Formula	Symmetry	Functional	Net moment [μB per atom]
cubic TiMnFeAl	#216	DFT (r2SCAN)	1.02